- 4H-carborundum in P63mc, Cl_C–Ga_Si pair, 4H polytype, charge +1, spin 1/2, on the hexagonal site of C and the hexagonal site of Si, about Cs symmetry, nucleus: C with 4 Si at 1.88 to 1.90 Å, 4.39 Å from the atom with the most spin: r2SCAN on HSE06 geometries (remark: in a test radical the isotropic part was over 25% off the all-electron value) isotropic HFCC for ¹³C 20.1 MHz, dipolar ¹³C hyperfine coupling constant T (A∥ = a_iso + 2T) 1.75 MHz
- cubic diamond (carbon), point defect Zr_C, charge +1, spin 1/2, about Cs symmetry, nucleus: C with 4 C at 1.49 to 1.58 Å and 1 Zr at 2.54 Å, 1.49 Å from the atom with the most spin, mean of 2 alike: HSE06 hybrid DFT isotropic HFCC for ¹³C -6.23 MHz, dipolar ¹³C hyperfine coupling constant T (A∥ = a_iso + 2T) 3.04 MHz, local spin population from Voronoi analysis 0.015 electrons, s-orbital spin population in the atom's PAW sphere -0.001 electrons, atomic p spin population ρp (PAW sphere) 0.006 electrons